crystal & space group & functional & result \\
\hline
barium nickel silicide BaNi$_{2}$Si$_{2}$ & Cmcm & r2SCAN & mean onsite force constant of the barium atoms 60 N/m; mean onsite force constant of the nickel atoms 159 N/m; mean onsite force constant of the silicon atoms 169 N/m \\
In$_{2}$Li$_{2}$SiS$_{6}$ & Cc & r2SCAN & mean onsite force constant of the lithium atoms 31 N/m; mean onsite force constant of the indium atoms 158 N/m; mean onsite force constant of the silicon atoms 331 N/m; mean onsite force constant of the sulfur atoms 142 N/m \\
LaInAs$_{2}$O$_{8}$ & I-4 & r2SCAN & mean onsite force constant of the lanthanum atoms 237 N/m; mean onsite force constant of the indium atoms 131 N/m; mean onsite force constant of the arsenic atoms 719 N/m; mean onsite force constant of the oxygen atoms 247 N/m \\
Ba-Mn-Sn compound BaMn$_{2}$Sn$_{2}$ & I4/mmm & r2SCAN & mean onsite force constant of the barium atoms 59 N/m; mean onsite force constant of the manganese atoms 77 N/m; mean onsite force constant of the tin atoms 101 N/m \\
Eu(CH$_{3}$ON)$_{2}$(HCO$_{2}$)$_{3}$ & C2 & r2SCAN & mean onsite force constant of the nitrogen atoms 900 N/m; mean onsite force constant of the hydrogen atoms 239 N/m; mean onsite force constant of the europium atoms 213 N/m; mean onsite force constant of the carbon atoms 929 N/m; mean onsite force constant of the oxygen atoms 418 N/m \\
Al$_{2}$TeS$_{4}$ & I4/m & r2SCAN & mean onsite force constant of the aluminum atoms 200 N/m; mean onsite force constant of the tellurium atoms 84 N/m; mean onsite force constant of the sulfur atoms 144 N/m \\
silver chromium zirconium sulfide AgCrZrS$_{4}$ & Imma & r2SCAN & mean onsite force constant of the silver atoms 65 N/m; mean onsite force constant of the chromium atoms 156 N/m; mean onsite force constant of the zirconium atoms 140 N/m; mean onsite force constant of the sulfur atoms 136 N/m \\
SmScSi & I4/mmm & r2SCAN & mean onsite force constant of the samarium atoms 93 N/m; mean onsite force constant of the scandium atoms 90 N/m; mean onsite force constant of the silicon atoms 93 N/m \\
ThTi2O6 & C2/c & r2SCAN & mean onsite force constant of the thorium atoms 232 N/m; mean onsite force constant of the titanium atoms 353 N/m; mean onsite force constant of the oxygen atoms 197 N/m \\
bismuth copper sulfide BiCu$_{3}$S$_{4}$ & Pmn2$_{1}$ & r2SCAN & mean onsite force constant of the bismuth atoms 121 N/m; mean onsite force constant of the copper atoms 83 N/m; mean onsite force constant of the sulfur atoms 114 N/m \\
barium indium phosphide BaIn$_{2}$P$_{2}$ & P6$_{3}$/mmc & r²SCAN+rVV10 & mean onsite force constant of the barium atoms 76 N/m; mean onsite force constant of the indium atoms 110 N/m; mean onsite force constant of the phosphorus atoms 119 N/m \\
lead bismuth telluride Pb$_{2}$Bi$_{2}$Te$_{5}$ & P-3m1 & r²SCAN+rVV10 & mean onsite force constant of the lead atoms 73 N/m; mean onsite force constant of the bismuth atoms 64 N/m; mean onsite force constant of the tellurium atoms 67 N/m \\
Nd$_{3}$Si$_{2}$O$_{8}$Cl & C2/c & r2SCAN & mean onsite force constant of the neodymium atoms 195 N/m; mean onsite force constant of the silicon atoms 765 N/m; mean onsite force constant of the oxygen atoms 275 N/m; mean onsite force constant of the chlorine atoms 73 N/m \\
Mo-Ni compound MoNi$_{3}$ & Pmmn & r2SCAN & mean onsite force constant of the molybdenum atoms 217 N/m; mean onsite force constant of the nickel atoms 159 N/m \\
ZnSnAsP & R3m & r2SCAN & mean onsite force constant of the zinc atoms 96 N/m; mean onsite force constant of the tin atoms 177 N/m; mean onsite force constant of the arsenic atoms 146 N/m; mean onsite force constant of the phosphorus atoms 159 N/m \\
barium nickel iron oxide BaNi$_{3}$FeO$_{8}$ & C2/m & r²SCAN+U & mean onsite force constant of the barium atoms 79 N/m; mean onsite force constant of the nickel atoms 510 N/m; mean onsite force constant of the iron atoms 254 N/m; mean onsite force constant of the oxygen atoms 227 N/m \\
cesium thulium zinc telluride CsTmZnTe$_{3}$ & Cmcm & r²SCAN+rVV10 & mean onsite force constant of the cesium atoms 26 N/m; mean onsite force constant of the thulium atoms 98 N/m; mean onsite force constant of the zinc atoms 75 N/m; mean onsite force constant of the tellurium atoms 89 N/m \\
ThCr2Si2-type Ir$_{2}$LaSi$_{2}$ & - & r2SCAN & mean onsite force constant of the lanthanum atoms 127 N/m; mean onsite force constant of the iridium atoms 253 N/m; mean onsite force constant of the silicon atoms 190 N/m \\
berlinite-type gallium(III) phosphate & - & r2SCAN & mean onsite force constant of the gallium atoms 395 N/m; mean onsite force constant of the phosphorus atoms 1039 N/m; mean onsite force constant of the oxygen atoms 386 N/m \\
platinum gallium chromium oxide Pt$_{2}$GaCrO$_{8}$ & Cmmm & r2SCAN & mean onsite force constant of the platinum atoms 740 N/m; mean onsite force constant of the gallium atoms 225 N/m; mean onsite force constant of the chromium atoms 329 N/m; mean onsite force constant of the oxygen atoms 266 N/m \\
A15 Nb$_{3}$Sb & - & r2SCAN & mean onsite force constant of the niobium atoms 180 N/m; mean onsite force constant of the antimony atoms 185 N/m \\
sodium samarium sulfide NaSmS$_{2}$ & R-3m & r2SCAN & mean onsite force constant of the sodium atoms 30 N/m; mean onsite force constant of the samarium atoms 137 N/m; mean onsite force constant of the sulfur atoms 95 N/m \\
zinc beryllium telluride Zn$_{3}$BeTe$_{4}$ & I-42m & r²SCAN+rVV10 & mean onsite force constant of the zinc atoms 91 N/m; mean onsite force constant of the beryllium atoms 95 N/m; mean onsite force constant of the tellurium atoms 132 N/m \\
magnesium scandium molybdenum oxide MgScMoO$_{4}$ & Imma & r²SCAN+U & mean onsite force constant of the magnesium atoms 172 N/m; mean onsite force constant of the scandium atoms 261 N/m; mean onsite force constant of the molybdenum atoms 364 N/m; mean onsite force constant of the oxygen atoms 201 N/m \\
aluminum monophosphide & P4$_{2}$/mnm & r2SCAN & mean onsite force constant of the aluminum atoms 175 N/m; mean onsite force constant of the phosphorus atoms 193 N/m \\
MgCd7O8 & P3m1 & r2SCAN & mean onsite force constant of the magnesium atoms 184 N/m; mean onsite force constant of the cadmium atoms 148 N/m; mean onsite force constant of the oxygen atoms 160 N/m \\
cesium magnesium triiodide & P6$_{3}$/mmc & r²SCAN+rVV10 & mean onsite force constant of the cesium atoms 13 N/m; mean onsite force constant of the magnesium atoms 59 N/m; mean onsite force constant of the iodine atoms 44 N/m \\
palladium germanide Pd$_{21}$Ge$_{8}$ & I4$_{1}$/a & r2SCAN & mean onsite force constant of the palladium atoms 124 N/m; mean onsite force constant of the germanium atoms 128 N/m \\
barium zinc iridium oxide Ba$_{3}$ZnIr$_{2}$O$_{9}$ & P6$_{3}$/mmc & r2SCAN & mean onsite force constant of the barium atoms 86 N/m; mean onsite force constant of the zinc atoms 97 N/m; mean onsite force constant of the iridium atoms 666 N/m; mean onsite force constant of the oxygen atoms 158 N/m \\
KHg(CN)$_{2}$Cl·H$_{2}$O & Pnma & r²SCAN+rVV10 & mean onsite force constant of the potassium atoms 38 N/m; mean onsite force constant of the mercury atoms 176 N/m; mean onsite force constant of the carbon atoms 732 N/m; mean onsite force constant of the oxygen atoms 569 N/m; mean onsite force constant of the nitrogen atoms 635 N/m; mean onsite force constant of the hydrogen atoms 282 N/m \\
Cs2ZrCl6 & Fm-3m & r²SCAN+rVV10 & mean onsite force constant of the cesium atoms 27 N/m; mean onsite force constant of the zirconium atoms 243 N/m; mean onsite force constant of the chlorine atoms 71 N/m \\
InAgTeS & Cc & r²SCAN+rVV10 & mean onsite force constant of the silver atoms 48 N/m; mean onsite force constant of the indium atoms 132 N/m; mean onsite force constant of the tellurium atoms 112 N/m; mean onsite force constant of the sulfur atoms 123 N/m \\